MgBiVO5 (P21/c), +2.4% biaxial strain in the (001) plane by PBEsol -> energy difference ΔE with respect to the unstrained lattice 5.897 meV per atom, mean biaxial stress (tension positive) 2.945 GPa
ZrWTe8 (No. 89), +3.6% isotropic strain within the (001) plane by PBEsol (remark: doubtful) -> D(E) averaged from about 0.2 eV below to about 0.2 eV above EF 0.354 states/eV per atom